DFT results

We ran PBEsol on lead monotelluride (PbTe) in P6<sub>3</sub>/mmc, No. 194 and found that its shear modulus (Hill average) is 20.03 GPa, its Young's modulus (Hill average) is 52.01 GPa, its elastic constant C11 is 54.25 GPa, its elastic constant C12 is 30.71 GPa, its elastic constant C13 is 37.71 GPa and its elastic constant C33 is 75.26 GPa. In experiments on PbTe (Fm-3m), the Young's modulus is 58 GPa. In experiments on PbTe (cubic, Fm-3m), the shear modulus is 22 GPa (polycrystal, 293 K).
We ran PET-OMat-S (machine-learned potential) on Ag2CuAl4 in Imm2 and found that its shear modulus (Hill average) is 22.81 GPa, its Young's modulus (Hill average) is 63.13 GPa, its Poisson's ratio (Hill average) is 0.384, its longitudinal speed of sound in a polycrystal is 4.581 km/s, its transverse speed of sound in a polycrystal is 1.988 km/s and its elastic Debye temperature is 265.8 K.
When hafnium germanate (HfGeO<sub>4</sub>) in P4/nbm, No. 125 is calculated with MACE-MPA-0 (machine-learned potential), the shear modulus (Hill average) is 79.04 GPa, the Young's modulus (Hill average) is 212.7 GPa, the highest zone-centre vibration of the computed cell is 756.9 cm⁻¹, the Poisson's ratio (Hill average) is 0.346, the longitudinal speed of sound in a polycrystal is 6.322 km/s and the transverse speed of sound in a polycrystal is 3.071 km/s.
When GaSrP in Pnma, No. 62 is calculated with PBEsol, the shear modulus (Hill average) is 34.64 GPa, the Young's modulus (Hill average) is 83.92 GPa, the Poisson's ratio (Hill average) is 0.211, the longitudinal speed of sound in a polycrystal is 4.622 km/s, the transverse speed of sound in a polycrystal is 2.796 km/s and the elastic Debye temperature is 321.1 K.